DFT results

Within HSE, a Mo-for-Pd substitution (Mo_Pd) (site 1 of 2) in PtPd4Se8 (R-3m) (doped with 25% molybdenum) is found to have an electronic DOS in a window of about ±0.4 eV centered on the Fermi energy of 0.353 states/eV per atom.
Within GGA-PBEsol, a neutral O interstitial in Cs2NaInBr6 (Fm-3m) (30-atom cell, from the pure elements) is found to have an E_form of 0.23 eV.
Within GGA-PBEsol, MgMoSe4 (P2/c) is found to have an electronic DOS in a window of about ±0.4 eV centered on the Fermi energy of 0.468 states/eV per atom.
A Si-for-As substitution (Si_As) (site 2 of 2) in monoclinic As2Se3 (P21/c) (1/16 substitution) was studied in DFT-LDA (remark: doubtful: it relaxed to a cell whose proportions differ from the given one's by over 8%), where its energy of substitution equals 0.10 eV.
Within HSE, a neutral Sc vacancy (V_Sc) in ScCoCuSn (F-43m) (pure-element reservoirs, 32-atom supercell) (remark: doubtful: it includes the strain energy of another functional's geometry) is found to have an E_form of 1.24 eV.
Na2LaSbTe4 (P2/m) was studied in PET-OMAD-S (machine-learned potential), where its V/N equals 32.4 Å^3/atom.
A Bi-for-Mo substitution (Bi_Mo) (site 2 of 2) in HfNb3Mo2N6 (P3m1) (1/8 substitution) was studied in GGA-PBEsol, where its lattice constant a equals 2.981 Å, its c-axis lattice parameter equals 16.54 Å, its avg. dopant–NN distance (6 neighbors) equals 2.367 Å and its per-atom volume change ΔV/V0 equals 2.194 %.
Within HSE, the (110) surface of HfTiTaPd (P4mm) (6.8 Å film) is found to have an electronic DOS in a window of about ±0.2 eV centered on the Fermi energy of 0.641 states/eV per atom.
Au2AgIn2 (Pmmn) was studied in GGA-PBEsol, where its lattice constant a equals 4.590 Å, its lattice constant b equals 4.639 Å, its c-axis lattice parameter equals 9.686 Å, its density ρ equals 11.78 g/cm3, its average nearest-neighbor distance equals 2.792 Å and its minimum interatomic distance equals 2.748 Å.
A Ca-for-Sr substitution (Ca_Sr) in SrRh2B2N (I4/mmm) (1/5 substitution) was studied in r²SCAN, where its energy of substitution equals -0.17 eV.
Mn substituting for Nb in NbW2Ge2Si4 (Fmm2) (1 in 4) was studied in r²SCAN, where its energy of substitution equals 1.55 eV.
In5GaP4Sb2 (Cm) was studied in MS-PBEl (remark: doubtful: it includes the strain energy of another functional's geometry), where its mixing energy relative to Ga3P2Sb and In3P2Sb in the Cm structure equals 7.868 meV atom⁻¹.
A (100)-oriented surface of TaVMo (P4/nmm) (t_film = 6.2 Å) was studied in r²SCAN, where its electronic DOS in a window of about ±0.2 eV centered on the Fermi energy equals 0.885 states/eV per atom.
Within r²SCAN, a (100)-oriented surface of Cs2RbI3 (Immm) (t_film = 10.6 Å) is found to have an electron affinity χ of 1.28 eV.
Within GGA-PBEsol, a neutral Al vacancy (V_Al) (next to 6 Al, 3 Mo, 1 Ta and 2 Ti) in TiTaMo2Al8 (Imm2) (supercell size: 36 atoms) is found to have an electronic DOS in a window of about ±0.4 eV centered on the Fermi energy of 0.593 states/eV per atom.
A Br-for-Se substitution (Br_Se) in AgAlGeSe4 (I-4) (1/20 substitution) was studied in GGA-PBEsol (remark: doubtful), where its calculated max. energy gap near EF equals 0.682 eV. Experimentally, undoped AgAlGeSe4 (phase not stated) has an optical gap of 2.02 eV (298 K).
Within HSE, a (100)-oriented surface of BaMg2AuZn (I4mm) (t_film = 4.5 Å) (remark: doubtful) is found to have an E_vac − EF of 2.63 eV.
A (100)-oriented surface of LaCuIrGe2 (I-4m2) (t_film = 4.2 Å) was studied in GGA-PBEsol, where its electronic DOS in a window of about ±0.2 eV centered on the Fermi energy equals 0.656 states/eV per atom.
Within HSE, a (11-20)-oriented surface of RbCdIrCl6 (P312) (t_film = 9.8 Å) is found to have a surface energy γ of 0.34 J/m2.
Zn5HgSe4Te2 (P31m) was studied in GGA-PBEsol, where its electron effective mass m* equals 0.06 m0.
Within GGA-PBEsol, YAu8Al2 (C2/m) is found to have a V/N of 17.7 Å^3/atom.
Within HSE, a (010)-oriented surface of AuCuNi3Sn2 (Cm) (t_film = 7.8 Å) (remark: doubtful: it includes the strain energy of another functional's geometry) is found to have a surface energy γ of 1.08 J/m2.
Within GGA-PBEsol, a Ta-for-Mo substitution (Ta_Mo) in MgMoF6 (R-3) (1/4 substitution) is found to have a lattice constant a of 5.531 Å, a c-axis lattice parameter of 13.62 Å, an avg. dopant–NN distance (6 neighbors) of 1.905 Å and a per-atom volume change ΔV/V0 of -0.755 %.
Within r²SCAN, a (101)-oriented surface of ScV2 (I4/mmm) (t_film = 9.0 Å) is found to have an E_vac − EF of 3.55 eV.